rev-vdW-DF2 run on reaction Co(cyclo[C(CHCH3)CHCHCHCH])(EtCp)* → Co(EtCp)* + cyclo[C(CHCH3)CHCHCHCH]* on Si-terminated CoSi2(111) precovered with 16.1 Si per nm², surface cell area 1.49 nm² (remark: DFT didn't follow the whole path) finished: breaking Co-C bond distance at the TS = 2.05 Å, magnitude of the imaginary frequency at the transition state in the rigid-slab approximation = 77 cm^-1, total net Bader charge of the adsorbed species in the TS geometry = -0.86 e, zero-point energy contribution to the forward activation barrier = -0.13 eV